Simulation summary

Calculations on Mg3ZnO4 in Pm-3m (+2% biaxial strain in the (001) plane) with DFT (LDA) yield a cell volume per atom of 9 Å³/atom. Calculations on ordered Ga0.4Al0.6P0.6As0.4 in No. 44 with DFT (LDA) (remark: doubtful) yield a CBM effective mass of 0.36 m_e. Calculations on Ti2Ni2Cu2InAl in P-4m2 (on the lattice of Ti2Pt2Cu2InAl) with DFT-HSE06 yield a computed band gap of 0.0 eV. With DFT (LDA), we obtain for ordered LiBeP0.5As0.5 in No. 187 a CBM effective mass of 0.27 m_e. With rVV10, we obtain for TeCl3 in No. 8 (at 6 GPa) a min. optical phonon freq. at Γ (imag. as negative) of 61.86 cm⁻¹. With DFT-r2SCAN, we obtain for TiAuGa in F-43m a cell volume per atom of 18 Å³/atom. With DD-RSH-CAM, we obtain for B3As2Sb in No. 119 (+2% biaxial strain in the (001) plane) a computed E_g^dir of 1.239 eV. Calculations on Ga3AsSb2 in P-4m2 with optB88-vdW (remark: doubtful: it includes the strain energy of another functional's geometry) yield an enthalpy of formation of -0.2 eV atom⁻¹. With r2SCAN-L, we obtain for aluminium arsenate (AlAsO4) in No. 216 an enthalpy of formation of -2.0 eV atom⁻¹. In the lab, AlAsO4 (P3121) shows a formation enthalpy of -1431.1 kJ/mol, or -2.4721 eV/atom (298.15 K). Calculations on SnFeMn2 in No. 216 with TM yield a cell volume per atom of 14 Å³/atom. With PBE0, we obtain for indium(III) oxide (In2O3) in No. 12 a computed band gap of 2.7 eV. In experiments on In2O3 (bixbyite, Ia-3), the band gap is 2.75 eV (indirect). Calculations on K3ClBr2 in No. 164 (at 1 GPa) with r2SCAN+D4 yield a min. optical phonon freq. at Γ (imag. as negative) of 66.88 cm⁻¹, an orientationally averaged electronic relative permittivity ε_r,∞ of 2.455, a static refractive index n(0) averaged over directions of 1.567 and an optical anisotropy Δn (n_e − n_o) of -0.002. With DFT-r2SCAN, we obtain for CrCa2SbO6 in No. 12 a transverse elastic wave velocity in the polycrystal of 4.174 km s⁻¹ and a θ_D from the mean sound velocity of 613.6 K. With DFT-HSE06, we obtain for InSc5N6 in No. 10 a computed band gap of 1.6 eV. With AM05, we obtain for ordered Mg0.25Cd0.75Te0.5S0.5 in No. 42 a computed band gap of 1.0 eV. With GFN1-xTB (tight binding), we obtain for Ge2Si3C2 in No. 160 (at 4 GPa) an electronic DOS in a window of about ±0.4 eV centered on the Fermi energy of 0.145 states/eV per atom. With DFT-PBEsol, we obtain for TiCdCu2S4 in No. 121 (-0.5% uniaxial strain along [100]) a cell volume per atom of 19 Å³/atom. With DFT-PBEsol, we obtain for SrMgZn2 in Amm2 a min. optical phonon freq. at Γ (imag. as negative) of 80.31 cm⁻¹. Calculations on SnPtMg2 in No. 123 with PET-MAD-S 1.6 (machine-learned potential) (remark: without LO-TO splitting) yield a highest phonon wavenumber at q = 0 (without LO–TO splitting) of 261 cm⁻¹. Calculations on nickel disulfide (NiS2) in No. 205 (on the lattice of AgS2) with HSEsol yield a computed band gap of 1.4 eV. Experimentally, unstrained NiS2 (vaesite, Pa-3) has a band gap of 0.27 eV (300 K, approximate value). Calculations on Y2In2AlN5 in R-3m with PET-MAD-S 1.6 (machine-learned potential) yield a cell volume per atom of 12 Å³/atom. Calculations on rock-salt strontia with DFT-HSE06 yield a computed E_g^dir of 4.815 eV. Experimentally, it has a smallest direct gap of 5.79 eV (NaCl structure, 2 K, at X). Calculations on AuLaSe2 in No. 58 with LDA+SOC (remark: doubtful: it includes the strain energy of another functional's geometry) yield an enthalpy of formation of -1.2 eV atom⁻¹. Calculations on SnZnCs2Te4 in No. 121 with DFT-HSE06 yield a cell length a of 9.261 angstrom, a length of lattice vector c of 7.386 angstrom, a crystal density of 5.035 g/cm^3 and a mean nearest-neighbour (NN) spacing of 2.979 angstrom. Calculations on WMo7 in I4/mmm with EAM (force field) yield a min. optical phonon freq. at Γ (imag. as negative) of 139.7 cm⁻¹. With PBEsol+D3(BJ), we obtain for RbPSe3 in Immm (remark: doubtful: it relaxed to a cell whose proportions differ from the given one's by over 8%) a computed band gap of 0.3 eV. Calculations on AgCu2RbTeSe in No. 8 with DFT-r2SCAN yield a computed band gap of 1.4 eV. With DFT-PBEsol, we obtain for Zn2Au3Sr in No. 191 an enthalpy of formation of -0.5 eV atom⁻¹. With DFT-r2SCAN, we obtain for AlAuMg2Te4 in No. 121 a low-frequency dielectric constant of 10. With M06, we obtain for ordered Ba0.5Ca0.5Ag2S2 in No. 12 a computed band gap of 2.4 eV. With DFT-HSE06, we obtain for ordered Mo0.375W0.625 in No. 65 a cell volume per atom of 16 Å³/atom. Calculations on Sn2CdPbSe4 in No. 12 (+1.5% biaxial strain in the (010) plane) with DFT-PBEsol yield a computed band gap of 0.1 eV.